First-principles data

With DFT (r2SCAN), we obtain for Au2Co2Ta2W (I4/mmm, #139) a largest atomic moment of 1.59 μB, a magnetisation of 0.00 T, a size of the spin polarisation at Fermi level of 0.00 % and a lead of parallel spins over the best other order of -34 meV per magnetic atom.
Calculations on corundum-type Ga2O3 with G0W0@r2SCAN (with r2SCAN's spin-orbit coupling added) yield a theoretical least direct gap by G0W0 with spin-orbit coupling of 5.49 eV and a theoretical excess of the least direct gap over the band gap by G0W0 with spin-orbit coupling of 0.26 eV.
With DFT (r2SCAN), we obtain for B6LiSi (010) (Cmce, #64) a surface energy of 2.39 J/m².
With DFT (r2SCAN), we obtain for alpha-N4Se4 (100) (remark: on (100), nearest to N and Se) a barrier to splitting gaseous H2 in r2SCAN of 1.44 eV and a transition-state energy for splitting H2 in r2SCAN of 1.44 eV.
Calculations on BiOTi2 (Cmcm, #63) with DFT (r2SCAN) yield a density of 6.85 g/cm³, an energy above competing phases of 105 meV/atom, a cohesive energy of 5.04 eV/atom and a states at Fermi level of 0.56 per eV per atom.
Calculations on TaW2Au (P4/nmm) with DFT (r2SCAN) yield a density of 18.61 g/cm³, an energy above competing phases of 72 meV/atom, a cohesive energy of 6.86 eV/atom and a states at Fermi level of 0.65 per eV per atom.
With r2SCAN, from the Fermi surface, we obtain for HfNi2Ta3 (Fmm2, #42) a mean plasma frequency of 3.52 eV.
Calculations on CuMoO4-III (001) (on: cation) with r2SCAN+U yield an adsorption energy of H2O on a metal or metalloid ion of -1.24 eV, an adsorption energy of NH3 on a metal or metalloid ion of -1.56 eV and an adsorption energy of H2O on a metal or metalloid ion less that of NH3 of 0.32 eV.
With r2SCAN+D4, we obtain for Hf4Te23 (C2/m, #12) a shear modulus of 7 GPa and a Young's modulus of 19 GPa.
Calculations on AgAlTe4Zn2 (I-42m, #121) with r2SCAN+rVV10 yield a net magnetic moment of 0.00 μB per atom.
Calculations on the (20-21) surface of Li24MgZn7P4 (P3m1) with DFT (r2SCAN) (remark: perhaps lowered by a distortion) yield a surface energy of 0.64 J/m².
Calculations on HfMg2N8TiZr4 (C2/m, #12) with DFT (r2SCAN) yield a net magnetic moment of 0.00 μB per atom.
With DFT (r2SCAN), we obtain for AlGe14P (Pm, #6) a net magnetic moment of 0.00 μB per atom.
With DFT (r2SCAN), we obtain for As2CsCu3O8Rb2 (0001) (R-3m, #166) (remark: may be polar) a surface energy of 0.68 J/m².
With DFT (r2SCAN), we obtain for β-Ag2Se a shear modulus of 14 GPa and a Young's modulus of 39 GPa.
Calculations on ThW6S8 (R-3) with hybrid DFT (HSE06) yield a theoretical band gap of 1.34 eV.
Calculations on KAc2GaSe5 (I4/mcm) with hybrid DFT (HSE06) yield a net magnetic moment of 0.00 μB per atom.
With DFT (r2SCAN), we obtain for BePt5Ta (P4/mmm, #123) a net magnetic moment of 0.00 μB per atom.
With r2SCAN+D4, we obtain for O11V2W2 (R-3m, #166) a net magnetic moment of 0.00 μB per atom.
Calculations on OV3 (C2/m, #12) (NSP calculation) with DFT (r2SCAN) yield a density of 6.30 g/cm³, a cohesive energy of 5.33 eV/atom and a states at Fermi level of 0.425 per eV per atom.
Calculations on Mn4NiBi4 (P-1) with DFT (r2SCAN) yield a density of 9.17 g/cm³, an energy above competing phases of 105 meV/atom, a cohesive energy of 2.96 eV/atom and a states at Fermi level of 0.40 per eV per atom.
With r2SCAN+rVV10, we obtain for AuF6Li (R-3, #148) a formation energy of -1.66 eV per atom.
With r2SCAN+rVV10, we obtain for HgSe24Sn12 (R-3, #148) a density of 5.88 g/cm³, an energy above competing phases of 31 meV/atom, a cohesive energy of 3.30 eV/atom and a states at Fermi level of 0.30 per eV per atom.
Calculations on FeB-type CuY with DFT (r2SCAN) yield a volume of 21.5 Å³ per atom.